{"formula": "BaCuScS3", "sg": "Cmcm", "xc": "DD-r2SCANH with spin-orbit coupling", "DD-r²SCANH direct–fundamental gap difference Eg,dir − Eg [eV]": 0.20}
{"formula": "In2Zr9N9", "sg": "I4/mmm", "xc": "r2SCAN", "volume [A^3/atom]": 14}
{"formula": "Cs2Cd3S4", "sg": "Ibam", "xc": "an optimally tuned hybrid (PBE-based, with a spin-orbit correction)", "computed direct–fundamental bandgap difference (optimally tuned hybrid functional) [eV]": 0.00}
{"formula": "K2Cu7Sn2O12", "sg": "C2/m", "case": "(001) surface", "xc": "r2SCAN+U+rVV10", "ionization energy [eV]": 1.4}
{"formula": "Ba2LaC10O3", "sg": "P2_1/c", "xc": "r2SCAN", "E_f [eV atom⁻¹]": -1.1}
{"formula": "ScTiN2", "sg": "P6_3/mmc", "xc": "r2SCAN", "bulk modulus B0 [GPa]": 244}
{"formula": "A15 Fe", "xc": "r2SCAN", "magnetic moment [μ_B/atom]": 2.7, "experiment": "Fe (bcc, Im-3m): saturation moment per atom 2.2 μB (0 K)"}
{"formula": "AgCu3I4", "sg": "R3m", "xc": "HSE06", "computed band gap Eg [eV]": 2.5}
{"formula": "Ca13Bi3Se4I9", "sg": "R3", "xc": "HSE06", "computed band gap Eg [eV]": 2.0}
{"formula": "Li2CdSiTe4", "sg": "I-4", "xc": "HSE06+D3", "computed band gap Eg [eV]": 2.5}
{"formula": "Mg2SnSe4", "sg": "Cmmm", "case": "interstitial silver", "xc": "r2SCAN+rVV10", "remark": "in a cell of 14 atoms, may include the filling of a band", "binding energy for single-Ag insertion [eV]": -0.11}
{"formula": "Zn16GaGe15N32", "sg": "P1", "xc": "r2SCAN", "mass density [g/cm3]": 6.06, "formation energy with respect to competing phases [meV/atom]": 20, "cohesion energy [eV atom⁻¹]": 4.03, "electronic density of states at the Fermi level N(EF) [per eV per atom]": 0.18}
{"formula": "Ba3SrCa2Mo2O12(2 1 1) surface", "sg": "P-4m2", "xc": "r2SCAN", "surface energy γ [J m-2]": 1.1}
{"formula": "CaSiTeO6", "sg": "P6_322", "xc": "r2SCAN", "magnetic moment [μ_B/atom]": 0.0}
{"formula": "PdZr2AsTe2", "sg": "R3m", "xc": "r2SCAN", "magnetic moment [μ_B/atom]": 0.0}
{"formula": "Rb2VSe3(1 1 -1) surface", "sg": "C2/m", "xc": "r2SCAN+rVV10", "surface energy γ [J m-2]": 0.2}
{"formula": "CdScHf2N2(0001) surface", "sg": "P6_3/mmc", "xc": "r2SCAN", "surface energy γ [J m-2]": 1.7}
{"formula": "La3Ti4O12", "sg": "Im-3", "xc": "r2SCAN", "magnetic moment [μ_B/atom]": 0.0}
{"formula": "RaBa3O4(3 1 0) surface", "sg": "Pm-3m", "xc": "LDA", "surface energy γ [J m-2]": 0.5}
{"formula": "Nb2InC MAX phase", "sg": "P63/mmc", "xc": "r2SCAN", "E_f [eV atom⁻¹]": -0.5}
{"formula": "Co3Sb4O6F6", "sg": "R3", "xc": "r2SCAN+U", "highest magnetic moment on any atom [Bohr magnetons]": 2.63, "magnetisation μ0M [T]": 0.00, "lowest energy among non-FM spin configurations, referenced to FM [meV per magnetic atom]": -31}
{"formula": "GdTi4C2O4(1 0 0) surface", "sg": "P2/c", "xc": "r2SCAN", "surface energy γ [J m-2]": 1.5}
{"formula": "CaLaCo2N2", "sg": "P-4m2", "xc": "r2SCAN", "volume [A^3/atom]": 16}
{"formula": "Pd3Te2(10-11) surface", "sg": "R32", "case": "slab: large", "xc": "r2SCAN", "H adsorption energy (r2SCAN) [eV]": 0.21, "r2SCAN-calculated adsorption energy E_ads for CO [eV]": -0.84, "r²SCAN adsorption energy difference ΔE_H − ΔE_CO [eV]": 1.06}